DD-PBE0 on HSE06 geometries run on cubic Y2O3 (space group Ia-3), F on O's site next to interstitial H, charge -1, spin 1/2, about C1 symmetry, nucleus: Y with 5 O at 2.20 to 2.34 Å and 1 F at 2.35 Å, with the most spin (remark: hardly checked against measurements for such a metal; the orbital term is left out, and may be large; the isotropic part lacks core polarization) finished: isotropic ⁸⁹Y hyperfine coupling a = -54.0 MHz, axial ⁸⁹Y hyperfine coupling b (A∥ = a + 2b) = -2.70 MHz